Simulation summary

crystal & case & theory & remark & result \\
\hline
alpha-Al$_2$O$_3$ & point defect $\mathrm{V_{Al}}$, charge state -1, total spin 1, approximate point group C1 & DFT-HSE06 & - & net spin on all the Al atoms -0.03 electrons; net spin on all the O atoms 2.03 electrons \\
TiCl$_4$ on a (2×1)-O overlayer at threefold hollows on W(110), θ_O = 1/2 ML & coverage 0.88 per nm², reacted: split into TiCl3 (on O and W) and Cl (on W), 1 Ti-Cl bond opened & rev-vdW-DF2 & not checked against measurements; other products may be lower & reactive adsorption energy from the gas (negative if exothermic) -2.21 eV \\